1. near-interface Ge dangling bond with two O and one Ge back-bonds at GeO2 on Ge(001) (model 2), 1.1 Å into the amorphous GeO2 from interface 1, total charge 0, reaction: Ge• + NH3 → Ge-NH2 + H: r2SCAN+rVV10 + transition-state theory with a kT/h prefactor (remark: one path at one site in one model; the bonds that change differ from those named; the released atom ends up bonded, not free; a carrier stays in the bands, so the reacting atoms have another charge; not checked against measurements) log10 of the forward rate constant (s⁻¹) from the ZPE-corrected barrier at 125 °C -4.2, log10 of the forward rate constant (s⁻¹) from the ZPE-corrected barrier at 400 °C 3.0, log10(k_reverse [s⁻¹]) at 125 °C, incl. ZPE 1.0, log10(k_reverse [s⁻¹]) at 400 °C, incl. ZPE 6.1